Calculated properties

[r²SCAN+rVV10] Sb3TeSe3 (I-43m): electronic density of states N(EF) with SO coupling = 0.31 per eV per atom
[r²SCAN] hexagonal Zn₃Pt₂NiLa₃ (P6̄2m): cell volume per atom = 21.2 Å³ per atom
[r²SCAN] WIr8 (I4/mmm): DOS at EF = 0.66 per eV per atom
[r²SCAN] Heusler YAu2In (Fm-3m): bulk modulus = 101 GPa